DFT results

WAl5 (P6322), atomic site-swapping disorder, long-range order parameter S = -0.01, with 1 fully ordered and 0 fully disordered by GGA-PBEsol (remark: a cell changed shape, which a film might not allow) => typical distance from W to the nearest W 2.75 Å, typical distance from W to the nearest Al 2.70 Å, typical distance from Al to the nearest Al 2.71 Å